{"formula": "Ga-Y co-doped wurtzite AlN with 8.33% Ga and 8.33% Y on the cation sites", "case": "0 GPa, Al40Ga4Y4N48 quasirandom supercell, single configuration", "xc": "DFT-HSE06", "remark": "the same calculation in r2SCAN+rVV10 missed its lab check", "ε_xx^∞ (x ⊥ c)": 4.45, "electronic dielectric constant along [0001]": 4.58}